Calculations on substitutional Nb on the Hf site paired with substitutional S on the O site in m-hafnium dioxide (charge 0, spin 1/2, on the O site with 3 Hf at a mean 2.08 Å, about C1 symmetry, nucleus: S with 1 Nb at 2.31 Å and 2 Hf at 2.38 to 2.53 Å, part of the defect, 2.31 Å from the atom with the most spin) with HSE06 hybrid DFT (remark: the sign means little, as η is near 1) yield a quadrupole coupling constant (QCC) eQV_zz/h for sulfur-33 of -7.30 MHz and an asymmetry of the EFG tensor of 0.94.